Within GGA-PBE, Rh₂Sc₇Y (Pc) is found to have a volume per atom of 23.0 Å3/atom. Within GGA-PBE, chromium(III) arsenate (CrAsO₄) (I4₁md) is found to have a volume per atom of 9.9 Å3/atom.